Calculated properties

- low-density a-InGaZnO4 (ρ = 5.24 g/cm³), O atom (bonded to 2 In and 1 Ga at 1.83 to 2.18 Å), non-defective cell, melt-quench realization 4: r2SCAN meta-GGA (remark: such values missed their lab check; a learned potential made the glass) electric quadrupole coupling constant C_Q of the O-17 nucleus 5.23 MHz, quadrupolar asymmetry 0.06